DFT results

Formula; Space group; Case; Theory; Remark; Result
GaN; -; N–N defect pair (N_i–N_i), charge +2, Cs symmetry, local vibrational mode: the 8th highest of 8 found about its light atoms, in a phonon gap; r²SCAN; "its lab check passed, but had no case like this; the defect has a further local mode, which wasn't calculated"; ω_harm 351 cm⁻¹
[Ga(NH2OH)2(H2O)4]³⁺ dissolved in water; -; "octahedral, singlet, ligand bound by 2 O on N, protonated at amine N ×2; ligand, in any protonation state: hydroxylamine"; ωB97M-V/SMD//B3LYP-D4 with no outer waters; -; "IAO charge on Ga 1.35 e; average NH2OH ligand charge (IAO) 0.34 e; average IAO charge per water ligand 0.24 e; most positive IAO partial charge among the hydrogen atoms 0.456 e"
W at the (11-24)[1-100] symmetric tilt grain boundary in hcp Ru; -; most stable site, one solute atom per 0.65 nm²; r²SCAN; -; "shortest W-Ru distance from the solute 2.61 Å; net atomic charge of the W solute (Bader) 0.90 e; Voronoi polyhedral volume of the W solute atom 15.0 Å3"
amorphous Si3N4 surface with 4.3 NH2 nm⁻² and 4.3 NH nm⁻²; -; reaction NH2* + butanal → N=C4H8* + H2O, 1.16 nm² cell; ωB97M-V//r2SCAN+rVV10; "r2SCAN+rVV10 missed its lab check on barriers; its edge-sharing tetrahedra may be unusually reactive; one patch of a glass that a learned potential made; the slab has a lower form"; "Ea from the adsorbed state 1.70 eV; apparent barrier (transition state vs. separated reactants) 0.95 eV"
Cu; -; vacancy-assisted diffusion of substitutional Ni on Cu sites, path: the lowest for long-range travel; GGA-PBEsol; "a rival form or path lies close; this method missed its lab check"; "migration volume ΔVm = ∂Em/∂P 1.6 Å3; dE_m/dε for in-plane biaxial strain, (111) plane (ε > 0 in tension, min. over orientations) -23 meV/%; highest slope of migration energy vs. tensile biaxial strain in the (111) plane among hop orientations -19 meV/%; minimum strain derivative of the migration barrier over orientations, uniaxial stress along [100] (tensile strain positive) -66 meV/%; (∂Em/∂ε)_max over orientations, uniaxial stress along [100], tension positive 29 meV/%"
wurtzite AlN with Lu on 16.7% of the cation sites; -; (0001) film at +3% biaxial strain, one quasi-random Al40Lu8N48 cell; r2SCAN+rVV10; -; "cell volume per cation 23.21 Å3; ratio of lattice constants c/a 1.487; mean internal coordinate u 0.3988; σin-plane, mean (+ tensile, − compressive) 10.0 GPa"
loss of one F atom from adsorbed SiHF3 to the surface, forming SiHF2* and F*, on Si-terminated MoSi2(112) in the tetragonal phase; -; -; r2SCAN+rVV10//rev-vdW-DF2; the same calculation in rev-vdW-DF2 missed its lab check; "energy barrier for the surface reaction from the adsorbed initial state 0.83 eV; transition-state energy referenced to the vapour-phase reactant 0.56 eV"
amorphous indium gallium zinc oxide with an atomic ratio of In:Ga:Zn = 1:1:2; -; "Zn atom (neighbours O at 1.87, 1.90 and 1.96 Å; nearest metal In at 2.80 Å; 2.21 Å from the defect) at an O vacancy holding one H (charge 0; as H on metal; the missing O was bonded to 2 Ga and 1 Zn; nearest metals In at 1.9 Å, Zn at 2.2 Å, Ga at 2.7 Å, In at 3.0 Å and Ga at 3.1 Å)"; r²SCAN; "a learned potential made the glass; it may ionize in a larger cell; this form is never the stable one in HSE06"; "atomic s spin population ρs in the PAW sphere 0.012 electrons; p-projected spin density integrated over the atomic PAW sphere 0.017 electrons; d-orbital spin population in the atom's PAW sphere 0.013 electrons"
gas-phase reaction Sc(Me-amd)Cp2 → Sc(Me-amd)Cp + Cp; -; Me-amd: N,N'-dimethylacetamidinate; RPBE//PBE0-D3(BJ); not checked against measurements; ΔHr(T = 298 K) 315.6 kJ/mol
bare Mo(110); -; "surface Mo atom (bonded to H and 10 Mo; level with the adsorbate-free surface's top heavy atom; one of 3 alike) beside adsorbed atomic H, coverage 0.89 per nm²"; RPBE ΔSCF on r2SCAN+rVV10 geometries; -; "EB(Mo 3d5/2) (EF = 0, calibrated to one experimental line) 227.72 eV; Mo 3d5/2 binding energy shift relative to the substrate peak -0.17 eV"
adsorbed HfBr4 on CH3-terminated amorphous SiO2, with 4.1 CH3 per nm² bonded to surface Si; -; coverage 0.69 per nm², intact; r2SCAN+rVV10; one small patch, and a learned potential made the glass; "surface deformation energy 0.34 eV; ΔE_def of the adsorbate 1.02 eV; interaction energy of the deformed adsorbate and surface -2.25 eV; change in nonlocal dispersion energy on adsorption -0.50 eV; ZPE change on adsorption 0.01 eV; maximum harmonic frequency of the adsorbate 250 cm⁻¹"
gaseous Cr(CO)2; -; name: dicarbonylchromium; CCSD(T)//ωB97X-D3(BJ); -; "ionization energy without geometry relaxation 5.59 eV; adiabatic ionization energy 5.30 eV"
AlCu (201) surface; C2/m; outer planes as cut: Al/Al/AlCu/Cu3 at depths of 0.0/0.7/0.8/1.5 Å, axes: 12.1 × 4.1 × 6.9 Å; r2SCAN+rVV10//rev-vdW-DF2; not checked against measurements; workfunction 4.5 eV
bare Co(0001) surface; -; "surface Co atom (bonded to 9 Co, and to O of the adsorbate; 0.2 Å above the adsorbate-free surface's top heavy atom) beside intact adsorbed MeOH, coverage 1.19 per nm²"; PBEsol ΔSCF on r2SCAN+rVV10 geometries; about the mean of a spin-split line; Co 2p3/2 binding energy shift relative to the substrate peak -0.13 eV
MeCpH adsorbed on Rh(211); -; MeCpH: 1-methylcyclopentadiene; rev-vdW-DF2; this method missed its lab check; "adsorption energy E_ads (negative = bound) -2.88 eV; E_f (vs. CH4(g), H2(g)) 3.59 eV"
B-doped wurtzite GaN with B on 6.25% of cation sites; -; stress-free, one quasi-random Ga45B3N48 cell, uniform polarization reversal through the layered hexagonal structure; r²SCAN; not checked against measurements; "barrier height for polarization switching 451.4 meV per formula unit; total energy change on polarization reversal with the dopant configuration frozen 0.0 meV per formula unit"
TiO2 (anatase, 16 f.u.) with O partially replaced by 1 N and 1 F; -; lowest arrangement found, stress-free, space group Pmm2, the ideal anatase cell's axes a ≤ b, single domain at 0 K and fixed strain; r2SCAN+rVV10 with PBEsol's Born charges and ε∞; this method missed its lab check; "large-signal εr (E ∥ b, ±1 MV/cm) 57.1; P_ind along b at 1 MV/cm 4.97 μC/cm²; stored energy density at 1 MV/cm along the b axis 2.48 J/cm³"
an isolated pair of neutral Fe and Re atoms; -; lowest electronic state found, the interaction energy over the bare nuclei's repulsion; scalar-relativistic r2SCAN; "not checked against measurements; lacks spin-orbit coupling, which matters here"; "interatomic screening function at 1 Å separation 0.00457; interatomic screening function at 1.1 Å separation 0.00291; interatomic screening function at 1.2 Å separation 0.00180; interatomic screening function at 1.3 Å separation 0.00107; interatomic screening function at 1.4 Å separation 0.000594; interatomic screening function at 1.5 Å separation 0.000299"
reaction CHNH2* → NH2* + CH* on Al-terminated γ-TiAl(110); -; -; harmonic transition-state theory on rev-vdW-DF2; this method missed its lab check on barriers; "200 °C forward rate constant, log10(k/s⁻¹) 8.5; 300 °C forward rate constant, log10(k/s⁻¹) 9.3; 400 °C forward rate constant, log10(k/s⁻¹) 10.0; log10(k_rev/s⁻¹) at 300 °C, per site at unit coverages -3.4"
a-GaZnO (Ga:Zn = 1:1); -; "O atom (bonded to 2 Ga and 1 Zn; 2.53 Å from the defect) at an O vacancy holding two H (charge 0; as two H on metals; the missing O was bonded to 2 Ga and 2 Zn; nearest metals Ga at 1.9 Å, Zn at 2.3 Å, Zn at 2.7 Å, Zn at 3.0 Å and Ga at 3.0 Å)"; r²SCAN; "not checked against measurements; a learned potential made the glass; with the core hole its sign may differ"; "initial-state ΔBE(O 1s) vs. the O mean in the defect-free film -0.07 eV; initial-state oxygen 1s core-electron binding energy minus that of the same atom without the defect -0.45 eV"
the reaction N(CH3)2* + CH3OH* → HN(CH3)2* + CH3O* on W(110); -; -; r2SCAN+rVV10//rev-vdW-DF2; not checked against measurements; ΔEr (each adsorbed species calculated separately) -0.80 eV
gas-phase reaction Al(C2H5)2(acac) → Al(CH3C(O)CHC(CH2)O)(C2H5) + C2H6; -; acac: acetylacetonate; transition-state theory on r2SCAN-D4//PBE0-D3(BJ) with Lindemann falloff; the same calculation in ωB97M-V missed its lab check on main-group rates; log10 of the rate coefficient in s⁻¹ at 300 °C with N2 as bath gas at 100 Pa -6.6
the aqueous cleavage of the Si-O bond of Si(OH)2-O in the ring Si(OH)2O(Si(OH)2O)2 (a cluster model of strained SiO2) by water; -; 3 further explicit waters, in pure water, an alternative to the lowest path found, associative path; ωB97M-V/C-PCM//B3LYP-D4; this method missed its lab check; maximum Gibbs energy rise from the reactants or any minimum to a later transition state at 25 °C 114.3 kJ/mol
interstitial N2 molecule in a-InGaO with In:Ga = 1:1; -; at a site beside a void where it rests at charge 0 as an N2 molecule, with N bonded to no metal, and N bonded to no metal, Fermi level at the conduction band minimum, against N2 gas; HSE06; "a learned potential made the glass; not checked against measurements; without dispersion; one site in one model"; formation energy in charge state 0 1.43 eV
unsupported (011) nanosheet comprising 12 cationic layers of m-Hf0.5Zr0.5O2 (P21/c); -; Hf and Zr in alternate planes, bare; r2SCAN+rVV10; "not checked against measurements; the k-mesh can miss a band edge"; "E_vac − E_VBM averaged over both surfaces 6.29 eV; depth of the conduction band minimum below the vacuum level, averaged over both faces 2.09 eV; computed VBM–CBM gap (counting any surface states) 4.2 eV"
one H2O molecule on free-standing monolayer h-BN with a triangular nine-atom hole (six B and three N) whose 9 rim atoms each carry one H; -; -; r2SCAN+rVV10; r2SCAN+rVV10 missed its lab check on the few such cases measured; "adsorption energy (in its physisorption well on the way in, negative if bound) -0.530 eV; adsorption energy in the well inside the pore (vs. free gas, negative if bound) -0.53 eV; adsorption energy (in its physisorption well on the way out, negative if bound) -0.450 eV"
polar orthorhombic (Pca21) ZrO2 with Sc on 6.25% of the cation sites and compensating vacancies on 1.56% of the O sites; -; clamped to the polar phase's (111) plane at 0% biaxial strain, in its own lowest orientation, one quasi-random Zr30Sc2O63 cell; LDA; not checked against measurements; "pseudocubic short-axis length 5.017 Å; intermediate pseudocubic lattice parameter 5.043 Å; longest pseudocubic lattice constant 5.199 Å"
gas-phase dissociation Si(NHMe) → Si + NHMe; -; -; ωB97M-V//ωB97X-D3(BJ); not checked against measurements; bond cleavage energy at 0 K 4.19 eV
amorphous indium gallium zinc oxide with an atomic ratio of In:Ga:Zn = 4:2:3; -; "O atom (bonded to 2 In, 1 Ga and 1 Zn; 3.96 Å from the defect) at an O vacancy holding one H (charge +1; as H on metal; the missing O was bonded to 2 In and 1 Zn; nearest metals In at 2.0 Å, Zn at 2.1 Å, In at 2.1 Å, Ga at 3.5 Å and In at 3.5 Å)"; r²SCAN; "such values missed their lab check; a learned potential made the glass"; "nuclear quadrupole coupling constant C_Q of ¹⁷O -1.98 MHz; quadrupolar asymmetry parameter ηQ 0.86"
bare NiAl(110); -; "Cl atom (in Cl3Ge; bonded to Ge) of reacted GeCl4 (split into Cl3Ge (on Al and Ni) and Cl (on Al and Ni)), coverage 1.08 per nm²"; RPBE ΔSCF on r2SCAN+rVV10 geometries; "its lab check passed, but had no case like this; other products may be lower"; EB(Cl 2p3/2) (EF = 0, calibrated to one experimental line) 198.67 eV
gaseous TiCpBr2⁻; -; triplet, anion of: dibromo(cyclopentadienyl)titanium; r2SCAN-D4//ωB97X-D3(BJ); the singlet is spin-contaminated, so the true gap is probably about twice this; singlet–triplet electronic energy gap (ES − ET) 0.29 eV
gas-phase dissociation Si(SiMe3)Cl3⁺ → SiCl3⁺ + SiMe3; -; -; ωB97M-V//ωB97X-D3(BJ); not checked against measurements; E_diss at 0 K 2.53 eV